DFT results

At the RPBE level, Si occupying Al sites at a symmetric tilt boundary in CsCl-type RuAl (Σ = 5, boundary plane (310), tilt axis [001]) (1.18 solute atoms/nm²) (remark: not checked against measurements) shows a segregation energy from the same sort of site in bulk RuAl (negative if bound) (most stable site) of -0.28 eV.